Simulation summary

PBEsol on r2SCAN+rVV10 geometries run on capacitor stack at 0 V (film: wurtzite Al0.75Sc0.25N (0001), both electrodes: B-terminated ZrB2 (0001)), 8 cation planes thick, ordered alloy with zigzag chains of the rarer cation, AlB2-type ZrB2 strained to fit the film, abrupt single-domain model (remark: the same calculation in HSE06 missed its lab check) finished: EC − EF at the interface that the polarisation points away from = 1.43 eV, EC − EF at the interface that the polarisation points towards = 2.55 eV, Schottky barrier for holes ΦBp (P away from the contact) = 2.32 eV, φBp at the interface where P points from the film into the electrode = 1.21 eV
r2SCAN run on amorphous Ga2O3, Ga atom (with a share of the trapped electrons; neighbours O at 1.86, 1.89 and 1.94 Å; nearest metal Ga at 2.41 Å; 3.6 Å from the defect) at an O vacancy holding one H (charge -1; as H on metal; the missing O was bonded to 4 Ga; nearest metals Ga at 1.9 Å, Ga at 2.1 Å, Ga at 2.2 Å, Ga at 2.3 Å and Ga at 3.2 Å) (remark: such values missed their lab check; a learned potential made the glass; metals trap two of the electrons, and in HSE06 such forms are almost never as stable as charge +1) finished: ⁷¹Ga C_Q = 20.8 MHz, ηQ = 0.48
HSE06-D3(BJ)//r2SCAN+rVV10 run on hydroxylated (101) face of α-cristobalite (SiO2) bearing 4.9 Q³ silanols per nm², etch step (*CH2)SiF2(CH3) + HF(g) + NH3(g) → *CH3 + NH3(g) + SiF3(CH3)(g) (HF breaking the last Si-C back bond, with NH3 as the proton's relay), 1.63 nm² cell finished: computed thin-slab bandgap (before the etch step, surface states included) = 7.41 eV, highest occupied level of the slab relative to the vacuum level before reaction = -8.80 eV, vacuum-aligned LUMO level of the starting slab = -1.40 eV, computed thin-slab E_gap incl. surface states after reaction and desorption of any volatile product = 7.56 eV, E_HOMO of the reacted slab (E_vac = 0, any gas product removed) = -8.84 eV, E_LUMO − E_vac of the slab (after the step, any gaseous product desorbed) = -1.28 eV
r2SCAN with HSE06 band edges run on ordered Sc0.125Al0.875N (Cm, No. 8), point defect Y_{Sc}, an ordered alloy, in the growth that favours it most, with chemical potentials relative to the elements of -2.89 eV for Y and -3.33 eV for Sc (remark: the host itself is unstable; the chemical potentials are unsure; not checked against measurements) finished: formation energy in the 0 charge state with the Fermi level at the valence band maximum = 1.06 eV, formation energy in the -1 charge state with the Fermi level at the valence band maximum = 6.63 eV, formation energy in the -2 charge state with the Fermi level at the valence band maximum = 12.46 eV, E_form (EF at midgap) = 1.06 eV
LC-ωPBE-D3(BJ)/SMD//B3LYP-D4 with no outer waters run on aqueous conversion of [Ni(NH2O)(H2O)5]⁺ (octahedral, triplet, ligand bound by 1 amine N) to [Ni(NH2OH)(OH)(H2O)4]⁺ (octahedral, triplet, ligand bound by 1 O on N, protonated at amine N), balanced by liquid water; ligand, in any protonation state: hydroxylamine (remark: not checked against measurements) finished: standard free energy change ΔG° at 25 °C = -3.3 kJ mol⁻¹
rev-vdW-DF2 run on bond scission of adsorbed CH3C(CH3)N that gives CH3C(CH2)N* and H* on cobalt (0001) (remark: this method missed its lab check) finished: Ea from the adsorbed reactant = 0.84 eV
r2SCAN run on amorphous InZnO_x (In/Zn = 1/2), O atom (bonded to 2 In and 2 Zn at 1.98 to 2.09 Å), defect-free, quenched sample 2 (remark: such values missed their lab check; a learned potential made the glass) finished: oxygen-17 quadrupolar coupling C_Q = 1.96 MHz, ηQ = 0.10
transition-state theory on PBE0-D3(BJ) run on gas-phase reaction B(OMe)3 + HF → BF(OMe)2 + MeOH (remark: not checked against measurements; the barrier from the reactants' complex may be much higher) finished: log10 k_eff (s⁻¹) per molecule at 100 Pa co-reactant pressure and 200 °C = -4.4, log10 k_eff (s⁻¹) per molecule at 100 Pa co-reactant pressure and 300 °C = -3.1, log10 k_eff (s⁻¹) per molecule at 100 Pa co-reactant pressure and 400 °C = -2.2
scalar-relativistic LDA run on Na–Hg pair (neutral atoms, isolated), lowest electronic state found, head-on collision, by centre-of-mass energy (remark: not checked against measurements) finished: apsis of the collision at 1000 eV = 0.547 Å, apsis of the collision at 3000 eV = 0.3759 Å
HSE06 run on diamond cubic Si (Fd-3m), vacancy of Si next to interstitial O, charge +1, spin 1/2, about C2v symmetry, nucleus: Si with 3 Si at 2.32 to 2.33 Å, with the most spin, mean of 2 alike (remark: the isotropic part lacks core polarization) finished: isotropic part of the ²⁹Si hyperfine tensor = -69.5 MHz, ²⁹Si anisotropic HFCC A_aniso (A∥ = A_iso + 2A_aniso) = -35.1 MHz
HSE06 run on 4H-SiC, (P_{Si} + V_{Si}) complex, 4H polytype, charge -1, spin 1, on the hexagonal site of Si and the quasi-cubic site of Si, about Cs symmetry, nucleus: Si with 4 C at 1.82 to 1.92 Å, 3.68 Å from the atom with the most spin (remark: the isotropic part lacks core polarization) finished: isotropic part of the ²⁹Si hyperfine tensor = 10.8 MHz, ²⁹Si anisotropic HFCC A_aniso (A∥ = A_iso + 2A_aniso) = 0.08 MHz
r2SCAN with semicore states run on amorphous InGaZnO4 generated with a cooling rate of 270 K/ps, O atom (bonded to 1 In, 2 Ga and 1 Zn at 1.98 to 2.16 Å), defect-free, quenched sample 6 (remark: such values missed their lab check; a learned potential made the glass; the sign means little, as η is near 1) finished: oxygen-17 quadrupolar coupling C_Q = 3.84 MHz